Simulation summary

We ran r²SCAN on YInOTe₂ (P4/nmm) and found that its formation energy is -1.8 eV/atom.
We ran HSE on HfCrRuAl (F-43m) (+2.4% biaxial strain in the (111) plane) and found that its net magnetic moment is 0.8 μB/atom.
When La₂GaTe (P4/mmm) is calculated with LDA, the density of states within about 0.2 eV of the Fermi level is 0.830 states/eV per atom and the mean Fermi velocity is 3.307 10⁵ m/s.
We ran AM05 on RuRh2Al3 (P4/mmm) (on the lattice of RuRh2Ga3) and found that its computed band gap is 0.0 eV.
We ran MACE-MPA-0 (machine-learned potential) on Y3Al3Ta2O14 (C2) and found that its formation energy is -3.3 eV/atom.
When Cs2CdSbH (P21/m) (on the lattice of Cs2CdAsH) is calculated with r²SCAN, the mean distance to the nearest neighbour is 2.537 Å and the mean distance from the Sb site to its 2 nearest neighbours is 2.720 Å.
We ran rVV10 on C4H2N10O7 (Pc) and found that its hole mass (harmonic mean over directions) is 2.933 m_e.
When PbSrCrSnO₆ (F4̄3m) is calculated with GAM, the computed band gap is 0.0 eV.